DFT results

When atomic H adsorbed on diamond(111), with one H on each top C atom (surface coverage 1.14 /nm²) is calculated with r2SCAN+rVV10 (remark: not checked against measurements), the adsorption energy (negative if bound) is -0.12 eV and the E_ads (vs. ½ H2) is 2.21 eV.

When cyclo[CH2CH2CH2CH2CH2CH2CH2CH]* → cyclo[CH2CH2CH2CH2CH2CH2CHCH]* + H* on Rh(111) is calculated with harmonic transition-state theory on RPBE//rev-vdW-DF2, the log10(k_f/s⁻¹) at 200 °C is 13.0, the log10(k_f/s⁻¹) at 300 °C is 13.1, the log10(k_f/s⁻¹) at 400 °C is 13.1 and the log10(k_rev/s⁻¹) at 300 °C, per site at unit coverages is 5.2.

When cleavage on the (100) plane of Ga2O3 (C2/m) (β-gallia-type structure, axes b < c < a, β = 104°, cut between atomic planes 1.83 Å apart, with O outermost on both sides) is calculated with r2SCAN, the normal traction T_n at rigid opening δ = 1.05 Å is 8.24 GPa, the normal traction T_n at rigid opening δ = 1.4 Å is 4.90 GPa, the normal traction T_n at rigid opening δ = 1.9 Å is 2.30 GPa, the normal traction T_n at rigid opening δ = 2.6 Å is 0.22 GPa and the normal traction T_n at rigid opening δ = 3.6 Å is 0.20 GPa.

We ran r2SCAN on interstitial Ru in amorphous Ru80P20 (initially placed in the largest voids and relaxed, averaged over sites) (remark: a learned potential made the glass) and found that its QTAIM charge of Ru at the equilibrium position is 0.06 e, its Bader volume of Ru at its equilibrium site is 13.6 Å³, its local moment on the Ru atom at its resting site is 0.0 μ_B and its first-neighbour distance of the Ru atom at its local energy minimum is 2.31 angstrom.

We ran harmonic transition-state theory on RPBE//rev-vdW-DF2 on Ti(NH)I2* → TiNI2* + H* on N/Ti-terminated TiN(100) and found that its log10(k_f/s⁻¹) at 200 °C is -0.5, its log10(k_f/s⁻¹) at 300 °C is 1.8, its log10(k_f/s⁻¹) at 400 °C is 3.4 and its log10(k_rev/s⁻¹) at 300 °C, per site at unit coverages is 7.4.

We ran r2SCAN with semicore states on a Ga atom (bonded to 4 O at 1.82 to 1.93 Å) in low-density a-InGaZnO4 model with ρ = 5.53 g·cm⁻³ (quenched sample no. 8, free of defects) (remark: such values missed their lab check; a learned potential made the glass; the sign means little, as η is near 1) and found that its ⁷¹Ga NMR quadrupolar coupling parameter C_Q is 24.5 MHz.

When Ta segregated at the Σ7 (21-30)[0001] symmetric tilt grain boundary in hcp Ru (Ru substitutional site, 2.3 Å off the boundary plane, 1 solute/0.61 nm²) is calculated with r2SCAN (remark: this method missed its lab check), the segregation energy ΔE_seg from a bulk Ru substitutional site (negative if bound) is -0.46 eV.

When an N atom (bonded to 3 Si at 1.74 to 1.78 Å; 2.4 Å from the defect's centre; 5.7 Å into the amorphous Si3N4 from the interface at the metal face (0001) of Al0.25Ga0.75N) at interstitial H (charge -1; 4.9 Å into the amorphous Si3N4 from the interface at the metal face (0001) of Al0.25Ga0.75N) in a stack of Si3N4 on the polar faces of Al0.25Ga0.75N is calculated with r2SCAN ΔSCF on HSE06 geometries (remark: atoms' shifts narrowly missed their lab check; one small model of the interface; includes this model's interface dipole), the N 1s core-level shift relative to the mean binding energy inside defect-free Al0.25Ga0.75N is -0.81 eV.

We ran HSE06 ΔSCF on r2SCAN+rVV10 geometries on a Cl atom (in Cl3Hf; bonded to Hf, and to Hf of the surface; accepting an H bond from N) of the adsorbed product of the step N-H* + HfCl4 → N-HfCl3* + HCl on aminated (001)-oriented monoclinic HfO2 with surface densities of 3.8 nm⁻² for bridging NH2 and 3.8 nm⁻² for bridging OH (at a coverage of 0.95/nm²) (remark: not checked against measurements; the surface is metastable, as it has a lower form; the product may have lower forms) and found that its chemical shift ΔE_b of the chlorine 2p3/2 binding energy relative to chlorine bonded to hafnium in HfCl4 vapour is -3.01 eV.

When one Mo adatom at the triangular-microfaceted B step of the Ir(111) surface is calculated with transition-state theory on r2SCAN+rVV10 (remark: this method missed its lab check on barriers; the prefactor is assumed, and may be tenfold off), the single-path rate of adatom descent at the step via atomic exchange at 25 °C is 2.2e+07 s⁻¹, the single-path rate of adatom descent at the step via atomic exchange at 100 °C is 2.4e+08 s⁻¹, the single-path rate of adatom descent at the step via atomic exchange at 250 °C is 3.8e+09 s⁻¹ and the single-path rate of adatom descent at the step via atomic exchange at 400 °C is 1.8e+10 s⁻¹.

When a vacuum-separated Hf0.5Zr0.5O2 (011) slab containing 8 cation layers and constructed from the monoclinic structure (space group P21/c) (Hf and Zr planes interleaved one by one, +3% applied biaxial strain, both faces bare) is calculated with LDA on r2SCAN+rVV10 geometries (remark: not checked against measurements), the surface energy per unit area (mean of both faces, relative to the equally strained crystal) is 1.61 J m-2, the ΔE vs. unstrained bulk m-phase (P21/c) is 592.6 meV per cation, the bulk energy difference ΔE (equally strained parent crystal minus unstrained monoclinic P21/c) is 90.7 meV per cation and the abs. face-to-face vacuum-level offset is 0.06 eV.

When the gas-phase ligand exchange AlCl3 + Al(N(CH3)2)3 → Al(N(CH3)2)Cl2 + Al(N(CH3)2)2Cl is calculated with r2SCAN-D4//ωB97X-D3(BJ) (remark: not checked against measurements), the ΔH_rxn at 298 K is -30.3 kJ/mol.

We ran HSE06 on tin on the gallium site with added hydrogen near the interface of a-Al2O3 on a-InGa3Zn2O8 (distance from interface 1 into the amorphous InGa3Zn2O8: 0.7 Å) (remark: one site in one model; this method missed its lab check) and found that its isotropic Sn-119 hyperfine coupling constant of the atom with the largest spin density, charge state +1 is -12174.6 MHz.

When the first transition state in the aqueous cleavage of the Si-N bond of Si(NH2)2(OH)-NHSiH3 (a cluster model of silicon nitride) by water (3 further explicit waters, in pure water, associative path; at this point: Si-O forms) is calculated with B3LYP-D4/C-PCM, the d(Si–N) for the bond to the leaving group is 1.733 angstrom, the absolute value of the imaginary frequency is 109 1/cm, the bond-forming Si–O distance is 2.321 angstrom and the ∠(incoming group···central atom–leaving group) is 82 degrees.

We ran r2SCAN+rVV10//rev-vdW-DF2 on breakdown of CCCHCCC already adsorbed on Al/Ir-terminated IrAl(110) into CCHCC* and C2* (remark: the same calculation in rev-vdW-DF2 missed its lab check) and found that its activation energy from the adsorbed reactant is 1.42 eV.

We ran B2GP-PLYP-D3(BJ)//ωB97X-D3(BJ) on gaseous OsBr4 (name: osmium tetrabromide) (remark: not checked against measurements) and found that its VDE (anion) is 4.16 eV.